Calculated properties

Within TASK, C on O's site with added H near the interface of amorphous SiO2 on amorphous InGaZnO4 (model 2) (at a depth of 1.9 Å in amorphous InGaZnO4 from interface 1) (remark: one site in one model; a metastable level in HSE06; the glass itself may hold the carrier; includes a wider rearrangement of the stack; its depth differs with its charge; the same calculation in HSE06 missed its lab check) is found to have an Et − Ev (+3/+2), a-InGaZnO4 of 1.81 eV. defect complex of C_O and H near the interface of amorphous Al2O3 on amorphous InGaZnO4 (at a depth of 0.1 Å in amorphous InGaZnO4 from interface 2) was studied in r2SCAN meta-GGA (remark: one site in one model; one charge is only metastable; the glass itself may hold the carrier; the passivant doesn't stay bonded at the defect; the defect moves or rebonds away from this site; includes a wider rearrangement of the stack; an unsure charge correction; its depth differs with its charge; the same calculation in HSE06 missed its lab check), where its Et − Ev (+7/+3), a-InGaZnO4 equals 1.54 eV.